Task: estimate the r2SCAN+rVV10 result for the (11-20) facet of Cd2Zn in P-3m1.
Answer: work function 4.1 eV

Q: What does DFT-r2SCAN give for Ni5SiTe2 in I4/mmm?
A: The mass per unit volume is 7.41 g/cm^3, the formation energy with respect to competing phases is -26 meV per atom, the E_coh is 4.40 eV per atom and the N(EF) is 0.55 per eV per atom.

Q: What does DFT-HSE06 give for Li20Al4H7F25 in R3?
A: The theoretical band gap Eg is 6.8 eV.

Task: estimate the DFT-r2SCAN result for Hf2SnSiO8 in I-42m.
Answer: atomic volume 11 Å^3/atom

Task: estimate the DFT-r2SCAN result for LaPaO4 in P4/mmm.
Answer: mass per unit volume 8.56 g/cm^3, formation energy with respect to competing phases 40 meV per atom and E_coh 7.53 eV per atom

Task: estimate the DFT-r2SCAN result for the (001) facet of Ni7Cu4Sn3Sb5 in Amm2 (slab: large).
Answer: adsorption energy E_ads of H at the r2SCAN level -0.41 eV, energy of adsorption of CH3 (r²SCAN meta-GGA) 0.92 eV and r2SCAN adsorption energy of H relative to that of CH3 -1.33 eV

Task: estimate the DFT-r2SCAN result for Ni4Cu4Al in I4/mmm.
Answer: formation energy -0.1 eV per atom

Q: What does DFT-r2SCAN give for interstitial H in MgCd3Te4 in Pmn21?
A: The binding energy for single-H insertion is -1.90 eV, the V(host + one H atom) − V(host) is 16.3 Å3 and the total magnetic moment of the cell with one extra H atom relative to the pristine cell is 1 Bohr magnetons.

Task: estimate the r2SCAN+rVV10 result for a neutral Ga vacancy defect in K7Ga9S16 in P1.
Answer: net moment change per monovacancy (ΔM_vac) 1 Bohr magnetons

Task: estimate the DFT-HSE06 result for CaY2Te4 in Pnma.
Answer: theoretical band gap Eg 2.1 eV

Task: estimate the DFT-r2SCAN result for Li21Pd16H21 in I4/mmm.
Answer: shear modulus G 35 GPa and Young's modulus (Y) 89 GPa

Q: What does DFT-r2SCAN give for filled skutterudite ThFe4P12?
A: The mass per unit volume is 5.83 g/cm^3, the formation energy with respect to competing phases is -38 meV per atom and the E_coh is 4.44 eV per atom.

Q: What does DFT-r2SCAN give for Hf2Zr2Tl2C3 in R-3m (spin polarisation off)?
A: The mass per unit volume is 10.78 g/cm^3, the E_coh is 6.47 eV per atom and the N(EF) is 0.34 per eV per atom.

Q: What does r2SCAN+rVV10 give for 1T-VS2?
A: The mass per unit volume is 3.62 g/cm^3, the formation energy with respect to competing phases is 27 meV per atom, the E_coh is 4.73 eV per atom and the N(EF) is 0.15 per eV per atom.

Q: What does DFT-r2SCAN give for the (112) facet of LaMg2Zn4 in I4/mmm?
A: The E_surf is 0.9 J m-2.

Q: What does DFT-HSE06 give for Ca4Mg5V6O24 in I4122?
A: The theoretical band gap Eg is 4.9 eV.

Task: estimate the DFT-r2SCAN result for AgCu2TaTe2S2 in Cmm2.
Answer: atomic volume 26 Å^3/atom

Task: estimate the DFT-r2SCAN result for NiAs-type IrSb.
Answer: shear modulus G 68 GPa and Young's modulus (Y) 182 GPa

Task: estimate the DFT-r2SCAN result for the (10-11) facet of Hf5Sn4 in P63/mcm.
Answer: E_surf 1.5 J m-2

Q: What does DFT-r2SCAN give for the (11-20) facet of CaPtCu4 in P-6m2?
A: The E_surf is 1.4 J m-2.

Q: What does r2SCAN+rVV10 give for Rb3Ca2Br7 in I4/mmm?
A: The shear modulus G is 9 GPa and the Young's modulus (Y) is 23 GPa.

Task: estimate the GW (G0W0 from r2SCAN) result for CdIr2Se4 in Fd-3m (start: r²SCAN).
Answer: theoretical band gap Eg 1.4 eV

Q: What does r2SCAN+rVV10 give for the (0001) facet of 1T-CrSe2?
A: The work function is 6.1 eV.

Q: What does DFT-r2SCAN give for the (01-12) facet of InAlO3 in R3c (remark: may be polar)?
A: The E_surf is 1.7 J m-2.

Task: estimate the DFT-r2SCAN result for Cu2Zn3Ga2 in Ibam.
Answer: formation energy 0.0 eV per atom

Task: estimate the r2SCAN+rVV10 result for Ba2AuO3 in Immm.
Answer: atomic volume 18 Å^3/atom

Task: estimate the DFT-r2SCAN result for the (010) facet of MnFe5Al6 in Cmmm.
Answer: E_surf 1.9 J m-2

Task: estimate the DFT-r2SCAN result for La2MnNbO6 in P21/c.
Answer: mass per unit volume 6.52 g/cm^3, formation energy with respect to competing phases 64 meV per atom and E_coh 6.58 eV per atom

Q: What does DFT-r2SCAN give for a neutral N vacancy defect in Sc2Hf3N6 in C2/m (N-rich limit)?
A: The formation energy is 3.2 eV.

Task: estimate the DFT-r2SCAN result for Be5TiN4 in R3m.
Answer: formation energy -1.2 eV per atom

Task: estimate the DFT-r2SCAN result for Co6GeB2 in Immm.
Answer: site magnetic moment (max.) 1.36 Bohr magnetons, magnetization 0.98 T, unsigned degree of spin polarisation at EF 41 % and lowest energy among non-FM spin configurations, referenced to FM 14 meV per magnetic atom

Q: What does DFT-r2SCAN give for Ni3Pt7Si in Cmcm?
A: The formation energy is -0.2 eV per atom.